2H-AlN, C(i), charge +3, spin 1/2, about C3v symmetry, nucleus: N with 1 C at 1.47 Å and 3 Al at 1.94 to 2.01 Å, 1.47 Å from the atom with the most spin, mean of 3 alike / DFT-HSE06 (remark: this charge is never the stable one; a lower, rearranged state exists) / isotropic ¹⁴N hyperfine coupling a: 8.77 MHz / axial ¹⁴N hyperfine coupling b (A∥ = a + 2b): 4.97 MHz / quadrupole coupling eQVzz/h of ¹⁴N: 3.42 MHz / field-gradient asymmetry η: 0.22 / net spin on the atom (in its Voronoi cell): 0.090 electrons / net s spin on the atom (in its PAW sphere): 0.004 electrons
β-Si3N4, nearest-neighbor Vac(Si)–O(i) pair, charge -3, spin 1/2, about Cs symmetry, nucleus: N with 2 Si at 1.61 to 1.62 Å, 3.65 Å from the atom with the most spin / r2SCAN on HSE06 geometries (remark: in a test radical the isotropic part was over 25% off the all-electron value) / isotropic ¹⁴N hyperfine coupling a: 9.56 MHz / axial ¹⁴N hyperfine coupling b (A∥ = a + 2b): 1.57 MHz
Si2N2O [#36], nearest-neighbor Vac(O)–Vac(O) pair, charge -1, spin 1/2, about Cs symmetry, nucleus: N with 3 Si at 1.72 to 1.83 Å, 1.83 Å from the atom with the most spin, mean of 2 alike / PBEsol on HSE06 geometries / isotropic ¹⁴N hyperfine coupling a: 16.4 MHz / axial ¹⁴N hyperfine coupling b (A∥ = a + 2b): 0.79 MHz / quadrupole coupling eQVzz/h of ¹⁴N: -2.21 MHz / net spin on the atom (in its Voronoi cell): 0.025 electrons
wurtzite GaN [P63mc], Al on Ga's site next to interstitial N, charge +2, spin 1/2, about C1 symmetry, nucleus: N with 4 Ga at 1.88 to 1.95 Å, 3.84 Å from the atom with the most spin / DFT-HSE06 / isotropic ¹⁴N hyperfine coupling a: 5.68 MHz / axial ¹⁴N hyperfine coupling b (A∥ = a + 2b): 1.64 MHz / quadrupole coupling eQVzz/h of ¹⁴N: 0.65 MHz / field-gradient asymmetry η: 0.32 / net spin on the atom (in its Voronoi cell): 0.029 electrons / net s spin on the atom (in its PAW sphere): 0.002 electrons
hexagonal BN, Vac(B), at the measured lattice, charge -2, spin 1/2, about Cs symmetry, nucleus: N with 3 B at 1.43 to 1.47 Å, 2.47 Å from the atom with the most spin, mean of 2 alike / PBEsol on HSE06 geometries / isotropic ¹⁴N hyperfine coupling a: 7.72 MHz / axial ¹⁴N hyperfine coupling b (A∥ = a + 2b): 1.31 MHz / quadrupole coupling eQVzz/h of ¹⁴N: -0.10 MHz / net spin on the atom (in its Voronoi cell): 0.021 electrons